{"compound": "amorphous InGaZnO4", "system": "O atom (bonded to 1 In and 2 Ga; 3.13 Å from the defect) at an O vacancy (charge 0; the missing O was bonded to 3 In and 1 Zn; nearest metals In at 1.3 Å, In at 2.1 Å, Zn at 2.2 Å, In at 2.9 Å and Ga at 3.0 Å)", "method": "LAK on r²SCAN geometries", "remark": "such values missed their lab check; a learned potential made the glass", "nuclear quadrupole coupling constant C_Q of ¹⁷O [MHz]": 5.26}